DFT results

At the GGA-PBEsol level, the P_Ge defect (site 3 of 3) in ordered Ge₀.₆₂₅Si₀.₃₇₅ [P4̄m2, #115] (1-in-20 replacement) shows a theoretical maximum gap around the Fermi energy of 0.250 eV and a theoretical E_gap (HOMO-LUMO) of 0.000 eV.